First-principles data

dissociation of adsorbed Al(C<sub>2</sub>H<sub>5</sub>)<sub>3</sub>Br into adsorbed Al(C<sub>2</sub>H<sub>5</sub>)<sub>3</sub> and Br on the Al/Sc-terminated Al<sub>3</sub>Sc(111) surface by optB88-vdW//rev-vdW-DF2 (remark: this method puts whole depositions too far uphill) => surface reaction energy ΔE, each adsorbate in its own cell -0.38 eV
In-Ga-Zn oxide (amorphous, 2:3:1 metal atomic ratio), In atom (neighbours O at 2.12, 2.15, 2.17, 2.21 and 2.38 Å; H at 2.08 Å; nearest metal Ga at 2.92 Å; 2.08 Å from the defect) at an O vacancy holding one H (charge 0; as H on metal; the missing O was bonded to 2 In, 1 Ga and 1 Zn; nearest metals In at 1.9 Å, In at 2.0 Å, In at 2.6 Å, In at 2.8 Å and Ga at 3.4 Å) by DFT-r2SCAN (remark: a learned potential made the glass; this form is never the stable one in HSE06) => s-projected atomic spin population (PAW sphere) 0.001 electrons, l = 1 projected spin population in the atom's PAW augmentation sphere 0.000 electrons, on-site d spin population (PAW sphere) 0.000 electrons
free-standing (111) slab of polar orthorhombic (Pca21) Hf<sub>0.5</sub>Zr<sub>0.5</sub>O<sub>2</sub> with 5 cation layers, P<sub>s</sub> along c, interleaved Hf and Zr atomic layers, double-sided H<sub>2</sub>O adsorption, 4 per side per 45 Å² cell by r²SCAN+rVV10 (remark: not checked against measurements; some molecules are loosely bound and turn easily; sensitive to the arrangement of H) => vacuum level offset ΔE<sub>vac</sub> (positive polar face minus negative polar face) -1.45 eV, ΔIP vs. bare film (bulk VBM reference, mean of both surfaces) -1.43 eV
gaseous SrO, name: strontium monoxide by binary-encounter-Bethe (BEB) theory on Hartree-Fock orbitals with an ωB97M-V threshold (remark: not checked against measurements) => total ionisation cross section σ<sub>ion</sub> for 50 eV electrons 9.18 Å², total ionisation cross section σ<sub>ion</sub> for 70 eV electrons 8.96 Å², total ionisation cross section σ<sub>ion</sub> for 100 eV electrons 8.26 Å², total ionisation cross section σ<sub>ion</sub> for 200 eV electrons 6.17 Å², total ionisation cross section σ<sub>ion</sub> for 500 eV electrons 3.47 Å², total ionisation cross section σ<sub>ion</sub> for 1000 eV electrons 2.06 Å²
otherwise H-terminated Si(110), reaction Si2H6(g) → SiH3* + SiH3* (dissociative adsorption) at two bonded surface atoms (bare Ge and bare Ge), slab model with a 1.25 nm² lateral cell by HSE06-D3(BJ)//r²SCAN+rVV10 with a ωB97M-V cluster correction (remark: r2SCAN+rVV10 missed its lab check on barriers) => activation barrier relative to the adsorbed state 0.90 eV, transition-state energy relative to the separated reactants 0.39 eV, E<sub>a</sub>,rev 2.66 eV, energetic span δE, max(E<sub>j</sub> − E<sub>i</sub>) with state j after state i 0.90 eV
gaseous PO2Br, name: bromodioxophosphorus by ωB97M-V without VV10//ωB97X-D3(BJ) => total dipole moment 2.55 D
CH<sub>3</sub>N(CH)CH<sub>2</sub>CH<sub>2</sub>N(CH<sub>2</sub>)CH<sub>3</sub> adsorbed on CoAl(110) exposing both Al and Co atoms by RPBE//rev-vdW-DF2 (remark: the same calculation in rev-vdW-DF2 missed its lab check; some starts fell apart, so it may be short-lived) => ΔE<sub>f</sub> (vs. CH<sub>4</sub>(g), NH<sub>3</sub>(g), H<sub>2</sub>(g)) 8.78 eV
gas-phase reaction AlH3(NEtMe2) + H2O → AlH2(OH)(NEtMe2) + H2 by transition-state theory on ωB97M-V//PBE0-D3(BJ) (remark: not checked against measurements; the barrier from the reactants' complex may be much higher) => log10(k′/s⁻¹), with k′ the pseudo-first-order rate constant at 100 Pa co-reactant and 200 °C -1.7, log10(k′/s⁻¹), with k′ the pseudo-first-order rate constant at 100 Pa co-reactant and 300 °C -1.0, log10(k′/s⁻¹), with k′ the pseudo-first-order rate constant at 100 Pa co-reactant and 400 °C -0.5
ClF<sub>3</sub> on the clean rutile TiO<sub>2</sub>(110) surface, coverage 0.87 per nm², reacted: split into F2Cl (on O) and F (on Ti), 1 Cl-F bond opened by r²SCAN+rVV10 (remark: not checked against measurements; depends on the slab's thickness; other products may be lower) => adsorption energy with surface reaction, referenced to the gas-phase molecule (exothermic negative) -1.84 eV
amorphous SiO2 with 4.1 Si-CH3 per nm², Hf atom (bonded to 4 I, and to 2 O of the surface) of intact adsorbed HfI4, coverage 0.69 per nm² by HSE06 ΔSCF on r²SCAN+rVV10 geometries (remark: its lab check passed, but had no case like this; one small patch, and a learned potential made the glass; its calibration, in a metal, may not carry over; at best metastable, as a reacted form is lower; less sure for a transition metal in a compound) => Hf 4f7/2 core-level binding energy (CLBE, from the surface's pre-adsorption vacuum level, aligned to one measured peak) 21.86 eV
pristine (-111) facet of m-ZrO<sub>2</sub>, Hf atom (in C6H18HfN3; bonded to 3 N, and to 3 O of the surface) of the adsorbed product of the step Hf(NMe2)4 → Hf(NMe2)3* + NMe2*, 0.75 nm⁻² coverage by r²SCAN ΔSCF on r²SCAN+rVV10 geometries (remark: not checked against measurements; the product may have lower forms; less sure for a transition metal in a compound) => Hf 4f7/2 BE shift vs. Hf coordinated by 4 N in a free TDMAH molecule 0.72 eV, initial-state part of the Hf 4f7/2 shift (relative to Hf bonded to 4 N in gaseous Hf(NMe2)4) 1.68 eV, final-state (screening) part of the Hf 4f7/2 shift (relative to Hf bonded to 4 N in gaseous Hf(NMe2)4) -0.96 eV
clean AlAs(110) surface, reaction InCl(g) → InCl* (adsorption of a growth species), simulation box cross-sectional area: 1.36 nm2 by r²SCAN+rVV10 (remark: not checked against measurements) => adsorption energy (negative if bound) -2.00 eV
transition state 2 of the SiF<sub>3</sub>-OSi(OH)<sub>3</sub> + H<sub>2</sub>PO<sub>4</sub>⁻ reaction in aqueous solution (Si–O scission, cluster model of SiO<sub>2</sub>), 3 further explicit waters, etchant at 1 mol/L, associative path; at this point: Si-O forms by ωB97M-V/SMD//B3LYP-D4 => WBI(Si–O_leaving) 0.66, IAO charge on the central Si atom 2.00 e, net atomic charge of the leaving O from IAO population analysis -1.03 e, WBI of the forming Si–O bond 0.07
interstitial O in a stack of amorphous Al2O3 between Ru(0001) electrodes, 8.3 Å from the electrode's outer plane at interface 1, in the amorphous Al2O3, 10.5×10¹³ per cm² by LAK (remark: one site in one model; includes a wider rearrangement of the stack; a lone defect's would differ; far spins add noise; only one void was searched; not checked against measurements) => E<sub>f</sub> at the electrode's E<sub>F</sub> (O<sub>2</sub> molecule reference) -2.48 eV
In-Ga-Zn oxide (amorphous, 1:1:4 metal atomic ratio), Ga atom (bonded to 4 O; 3.44 Å from the defect) at an O vacancy (charge +2; the missing O was bonded to 1 In and 3 Zn; nearest metals Zn at 2.0 Å, Zn at 2.3 Å, In at 2.4 Å, Zn at 2.6 Å and Zn at 3.3 Å) by DFT-r2SCAN (remark: not checked against measurements; a learned potential made the glass; without the cell's charged background, about 0.2 eV higher per unit of positive charge; with the core hole its sign may differ) => initial-state ΔBE(Ga 1s) vs. the Ga mean in the defect-free film 0.33 eV, Ga 1s binding energy shift in the initial-state approximation, relative to the same atom without the defect 0.30 eV
the intermediate in the aqueous cleavage of the In-P bond of In(OH)2(H2O)-PH2 (a cluster model of InP) by acid hydrolysis with H3O⁺, 3 further explicit waters, etchant at 1 mol/L, hydrolysis; at this point: with the bond whole and no new group other than water on the metal by ωB97M-V/SMD//B3LYP-D4 => WBI(In–P_leaving) 0.57, IAO charge on the central In atom 1.51 e, net atomic charge of the leaving P from IAO population analysis 0.23 e